First-principles data

With r2SCAN+U, we obtain for Mn3Sb(PO4)4 (Cm) an electrons per atom (filled shells, P 3p) of 1.0, a band centre from the Fermi level (filled shells, P 3p) of -6.81 eV, an electrons per atom (filled shells, O 2p) of 5.0 and a band centre from the Fermi level (filled shells, O 2p) of -4.68 eV.

Calculations on RbAlMo2O8 (P-3m1) with r²SCAN yield an electrons per atom (filled shells, O 2p) of 4.8 and a band centre from the valence band top (filled shells, O 2p) of -2.05 eV.

Calculations on WCrAl2 (P4mm) with r²SCAN yield an electrons per atom (filled shells, W 5d) of 5.1, a band centre from the Fermi level (filled shells, W 5d) of -2.48 eV, an electrons per atom (filled shells, Cr 3d) of 5.3, a band centre from the Fermi level (filled shells, Cr 3d) of -1.71 eV, an electrons per atom (filled shells, Al 3p) of 2.2 and a band centre from the Fermi level (filled shells, Al 3p) of -3.80 eV.

With r2SCAN+rVV10, we obtain for Mg(BC4N4)2·2H2O (I-42d) an electrons per atom (filled shells, B 2p) of 2.3, a band centre from the valence band top (filled shells, B 2p) of -5.28 eV, an electrons per atom (filled shells, C 2p) of 2.5, a band centre from the valence band top (filled shells, C 2p) of -2.59 eV, an electrons per atom (filled shells, O 2p) of 5.1 and a band centre from the valence band top (filled shells, O 2p) of -2.35 eV.

Calculations on Gd6Al2GeS14 (P3) with r²SCAN yield an electrons per atom (filled shells, Gd 5d) of 1.8, an electrons per atom (filled shells, Gd 4f) of 7.1, a band centre from the valence band top (filled shells, Gd 4f) of -4.38 eV, an electrons per atom (filled shells, Al 3p) of 1.6, an electrons per atom (filled shells, Ge 4s) of 1.2 and a band centre from the valence band top (filled shells, Ge 4s) of -10.12 eV.

Calculations on FeP2O7 (P21/m) with r2SCAN+U yield an electrons per atom (filled shells, Fe 3d) of 5.6, a band centre from the Fermi level (filled shells, Fe 3d) of -5.63 eV, an electrons per atom (filled shells, P 3p) of 1.0, a band centre from the Fermi level (filled shells, P 3p) of -5.23 eV, an electrons per atom (filled shells, O 2p) of 5.0 and a band centre from the Fermi level (filled shells, O 2p) of -2.94 eV.

Calculations on Ta2Ru5Si (Pbam) with r²SCAN yield an electrons per atom (filled shells, Ta 5d) of 3.7, a band centre from the Fermi level (filled shells, Ta 5d) of -3.31 eV, an electrons per atom (filled shells, Ru 4d) of 7.3, a band centre from the Fermi level (filled shells, Ru 4d) of -2.79 eV, an electrons per atom (filled shells, Si 3p) of 2.8 and a band centre from the Fermi level (filled shells, Si 3p) of -4.26 eV.

Calculations on Cs3GeS3 (C2/m) with r2SCAN+rVV10 yield an electrons per atom (filled shells, Cs 5p) of 6.0, a band centre from the valence band top (filled shells, Cs 5p) of -8.26 eV, an electrons per atom (filled shells, Ge 4s) of 1.2, a band centre from the valence band top (filled shells, Ge 4s) of -9.02 eV, an electrons per atom (filled shells, Ge 4p) of 2.3 and an electrons per atom (filled shells, S 3p) of 5.0.

Calculations on La2Pd4Sb3P (P-4m2) with r²SCAN yield an electrons per atom (filled shells, La 5d) of 2.1, a band centre from the Fermi level (filled shells, La 5d) of -2.59 eV, an electrons per atom (filled shells, La 4f) of 0.2, a band centre from the Fermi level (filled shells, La 4f) of -1.80 eV, an electrons per atom (filled shells, Pd 4d) of 9.3 and a band centre from the Fermi level (filled shells, Pd 4d) of -3.58 eV.

With r2SCAN+U+rVV10, we obtain for Cu2AuCl6 (C2/c) an electrons per atom (filled shells, Cu 3d) of 9.6, a band centre from the Fermi level (filled shells, Cu 3d) of -2.88 eV, an electrons per atom (filled shells, Au 5d) of 9.1, a band centre from the Fermi level (filled shells, Au 5d) of -4.68 eV, an electrons per atom (filled shells, Cl 3p) of 5.4 and a band centre from the Fermi level (filled shells, Cl 3p) of -3.16 eV.

With r²SCAN, we obtain for Mn4GaAl3 (Pmmm) an electrons per atom (filled shells, Al 3p) of 2.5 and a band centre from the Fermi level (filled shells, Al 3p) of -3.72 eV.

With r²SCAN, we obtain for LaBeThN3 (P21/m) an electrons per atom (filled shells, La 5d) of 1.4, a band centre from the valence band top (filled shells, La 5d) of -2.28 eV, an electrons per atom (filled shells, La 4f) of 0.2, a band centre from the valence band top (filled shells, La 4f) of -1.42 eV, an electrons per atom (filled shells, Th 6d) of 1.7 and a band centre from the valence band top (filled shells, Th 6d) of -2.40 eV.

With r²SCAN, we obtain for IrSi3P2 (P1) an electrons per atom (filled shells, Ir 5d) of 8.1, a band centre from the valence band top (filled shells, Ir 5d) of -3.22 eV, an electrons per atom (filled shells, Si 3p) of 2.6, a band centre from the valence band top (filled shells, Si 3p) of -4.00 eV, an electrons per atom (filled shells, P 3p) of 3.6 and a band centre from the valence band top (filled shells, P 3p) of -3.96 eV.

Calculations on Sr2La4As3O2 (I4/mmm) with r2SCAN+rVV10 yield an electrons per atom (filled shells, As 4p) of 4.2, a band centre from the Fermi level (filled shells, As 4p) of -2.66 eV, an electrons per atom (filled shells, O 2p) of 4.8 and a band centre from the Fermi level (filled shells, O 2p) of -5.17 eV.

With r²SCAN, we obtain for La12Zn5In (Immm) an electrons per atom (filled shells, La 5d) of 2.4, a band centre from the Fermi level (filled shells, La 5d) of -1.07 eV, an electrons per atom (filled shells, La 4f) of 0.1, a band centre from the Fermi level (filled shells, La 4f) of -0.71 eV, an electrons per atom (filled shells, Zn 3d) of 9.9 and a band centre from the Fermi level (filled shells, Zn 3d) of -7.18 eV.

With r²SCAN, we obtain for Y2PtSi2 (C2/m) an electrons per atom (filled shells, Y 4d) of 2.1, a band centre from the Fermi level (filled shells, Y 4d) of -2.55 eV, an electrons per atom (filled shells, Pt 5d) of 8.9, a band centre from the Fermi level (filled shells, Pt 5d) of -4.07 eV, an electrons per atom (filled shells, Si 3p) of 3.0 and a band centre from the Fermi level (filled shells, Si 3p) of -3.19 eV.

With r²SCAN, we obtain for TaOsSb (F-43m) an electrons per atom (filled shells, Ta 5d) of 3.9, a band centre from the valence band top (filled shells, Ta 5d) of -2.31 eV, an electrons per atom (filled shells, Os 5d) of 7.2, a band centre from the valence band top (filled shells, Os 5d) of -2.62 eV, an electrons per atom (filled shells, Sb 5s) of 1.5 and a band centre from the valence band top (filled shells, Sb 5s) of -10.39 eV.

With r2SCAN+U, we obtain for CaLaCrTaO6 (Pc) an electrons per atom (filled shells, La 5d) of 1.2, a band centre from the valence band top (filled shells, La 5d) of -5.34 eV, an electrons per atom (filled shells, La 4f) of 0.2, a band centre from the valence band top (filled shells, La 4f) of -4.32 eV, an electrons per atom (filled shells, Cr 3d) of 4.4 and a band centre from the valence band top (filled shells, Cr 3d) of -2.00 eV.

With r2SCAN+rVV10, we obtain for C17H17I2N2P (P-1) an electrons per atom (filled shells, C 2p) of 2.9, a band centre from the valence band top (filled shells, C 2p) of -5.23 eV, an electrons per atom (filled shells, H 1s) of 0.7, a band centre from the valence band top (filled shells, H 1s) of -6.12 eV, an electrons per atom (filled shells, P 3p) of 2.8 and a band centre from the valence band top (filled shells, P 3p) of -3.54 eV.

With r2SCAN+rVV10, we obtain for Ba4Si3Br2 (P21/c) an electrons per atom (filled shells, Ba 5p) of 5.9, a band centre from the valence band top (filled shells, Ba 5p) of -14.08 eV, an electrons per atom (filled shells, Si 3p) of 3.6, a band centre from the valence band top (filled shells, Si 3p) of -2.01 eV, an electrons per atom (filled shells, Br 4p) of 5.8 and a band centre from the valence band top (filled shells, Br 4p) of -4.92 eV.

With r²SCAN, we obtain for Mg3Pd2Hg3 (P-62m) an electrons per atom (filled shells, Pd 4d) of 9.7, a band centre from the Fermi level (filled shells, Pd 4d) of -3.16 eV, an electrons per atom (filled shells, Hg 5d) of 9.9 and a band centre from the Fermi level (filled shells, Hg 5d) of -7.87 eV.

With r²SCAN, we obtain for Bi2O(SeO4)2 (P-1) an electrons per atom (filled shells, O 2p) of 4.9 and a band centre from the valence band top (filled shells, O 2p) of -2.44 eV.

Calculations on Sr2NiAuSn4 (Amm2) with r²SCAN yield an electrons per atom (filled shells, Ni 3d) of 9.0, a band centre from the Fermi level (filled shells, Ni 3d) of -1.78 eV, an electrons per atom (filled shells, Au 5d) of 9.7, a band centre from the Fermi level (filled shells, Au 5d) of -5.10 eV, an electrons per atom (filled shells, Sn 5s) of 1.5 and a band centre from the Fermi level (filled shells, Sn 5s) of -7.51 eV.

Calculations on V12RuGe3 (Pmmm) with r²SCAN yield an electrons per atom (filled shells, V 3d) of 4.0, a band centre from the Fermi level (filled shells, V 3d) of -1.65 eV, an electrons per atom (filled shells, Ru 4d) of 7.3, a band centre from the Fermi level (filled shells, Ru 4d) of -3.25 eV, an electrons per atom (filled shells, Ge 4s) of 1.3 and a band centre from the Fermi level (filled shells, Ge 4s) of -9.75 eV.